First-principles data

| formula | case | theory | remark | result |
|---|---|---|---|---|
| Si44N62H26 supercell representing amorphous SiN:H with 20 at% H | reaction Si-N + H2 → Si-H + H-N of one molecule with one Si-N bond, search over bonds of this kind, lowest result | PBE0-D3(BJ) on r²SCAN+rVV10 geometries | barely checked against measurements; the glass is a bond-switching model; probably about 0.2 eV too low, to judge by coupled cluster on molecules; the attacked bond doesn't fully break | ΔE‡ (relative to the separated gas molecule and glass) 1.10 eV |
| Si(100)-(2×1):Cl with Cl–Si–Si–Cl dimers | C atom (bonded to 2 N, and to Si of the surface) of intact adsorbed 1,3-dimethylimidazol-2-ylidene, surface coverage 0.85 nm⁻² | r²SCAN ΔSCF on r²SCAN+rVV10 geometries | not checked against measurements; a bond of the surface opens | initial-state part of the C 1s shift (relative to C bonded to 2 N in gaseous IMe) 4.07 eV |
| planar-constrained hexagonal h-GaN with 16.7% of the cations replaced by La | 0% biaxial strain relative to the wurtzite phase's (0001) plane, one Ga40La8N48 SQS cell | DFT (PBEsol) | not checked against measurements | energy relative to the wz film 423.2 meV per formula unit |
| non-crystalline InGaZnO4 | O atom (neighbours Ga at 1.82 Å (which has 4 O), Zn at 2.04 Å (5 O), In at 2.10 Å (5 O)), defect-free, melt-quenched sample 5, broadened by 1 eV, energy scale aligned to the experimental peak of ZnO | LAK with a full core hole on r²SCAN geometries | not checked against measurements; a learned potential made the glass | O K-edge absorption cross section at the 1st of 4 peaks 0.91 Mb; oxygen K-edge photoabsorption cross section at peak 2 of 4 0.90 Mb; oxygen K-edge X-ray absorption cross section at peak 3 of 4 0.87 Mb; absolute height of the 4th of 4 oxygen K-edge XAS peaks 0.42 Mb |
| C at the Σ3 (112) symmetric tilt boundary with a [1-10] tilt axis in fcc copper | interstitial, 3.19 solute atoms/nm² | LAK + Landauer transport | the same calculation in r2SCAN missed its lab check on pure metals' clean boundaries; may not be converged | segregation-induced change in GB specific resistance 0.306 fΩ m²; resistance–area product (RA) 0.415 fΩ m²; mean probability of electron backscattering at the interface 31.8 %; G/A (Landauer) 0.7670 ×10¹⁵ S/m² |
| clean (111) surface of iridium | C atom (bonded to 3 H and S) of intact adsorbed MeSH, surface coverage 0.98 nm⁻² | PBEsol ΔSCF on r²SCAN+rVV10 geometries | its lab check passed, but had no case like this | C 1s binding energy (referenced to the Fermi level, calibrated to one measured line) 284.74 eV |
| α-cristobalite SiO2(101) surface with 4.9 single silanol groups per nm² | surface O atom (bonded to Si, and to Hf of the adsorbate; 0.3 Å below the adsorbate-free surface's top heavy atom) beside the adsorbed product of the step O-HfI3* + H2S → O-HfI2(SH)* + HI (earlier: HfI4 binds at O-H and loses I as HI), surface coverage 0.61 nm⁻² | r²SCAN+rVV10 | the product may have lower forms | d_O-Si 1.62 Å; substrate–adsorbate bond distance d(O–Hf) 1.92 Å |
| monoclinic HfO2 | Ru(i) defect, at the global minimum of its migration energy profile | hybrid DFT (HSE06) | the supercell may bias an open shell's anisotropy; not checked against measurements | lowest eigenvalue of the elastic dipole tensor in charge state +1, with the Fermi level at the VBM (positive for lattice expansion) 4.2 eV; intermediate principal double-force moment of the defect (elastic dipole, positive = expansive), charge +1, Fermi level at the top of the valence band 11.7 eV; largest principal value of the elastic dipole tensor in charge state +1 with the Fermi level at the VBM (positive for lattice expansion) 17.1 eV |
| single interstitial Ru atom in a-Ta3N5 | averaged over cells with only the lowest-energy site of each counted | HSE06 on r²SCAN geometries | not checked against measurements; a learned potential made the glass | (4+/3+) CTL above the VBM 0.65 eV; (3+/2+) CTL above the VBM 1.01 eV |
| the aqueous cleavage of the Ge-H bond of Ge(SiH3)2F-H (a cluster model of SiGe) by HF2⁻ | 3 further explicit waters, etchant at 1 mol/L, direct path with no adduct | r²SCAN-D4/SMD//B3LYP-D4 | this method missed its lab check; the change with temperature is unreliable; ωB97M-V's barriers for Ge and SiGe are far above those from measured etch rates | per-bond log10 TST rate (rate in s⁻¹) for 1 M etchant at T = 80 °C -3.7 |
| rutile TiO2 with 1 Ti replaced by Y and 1 interstitial lithium in a supercell of 8 formula units | lowest-energy config. found, stress σ = 0, s.g. P1 | r²SCAN+rVV10 | not checked against measurements | average Ti–ligand bond length 1.927 Å; shortest Ti–X bond (X = any bonded atom) 1.782 Å; ECoN(Ti) 5.2; largest titanium shift from the ideal position 0.40 Å; average Y–ligand bond length 2.225 Å; shortest Y–X bond (X = any bonded atom) 2.193 Å |
| planar-constrained hexagonal h-GaN with 16.7% of the cations replaced by Sc | +3% biaxial strain relative to the wurtzite phase's (0001) plane, one Ga40Sc8N48 SQS cell | r²SCAN+rVV10 | - | ECN of Ga 3.4; mean bond distance of Ga to its bonded neighbours 1.927 Å; ECN of Sc 4.4; mean bond distance of Sc to its bonded neighbours 2.091 Å; ECN of N 3.5; mean bond distance of N to its bonded neighbours 1.950 Å |